First-principles data

GGA-PBEsol run on AlB4N5 in I-4m2, at 5 GPa (remark: without LO-TO splitting) finished: highest-frequency Γ mode without LO–TO splitting = 1205 1/cm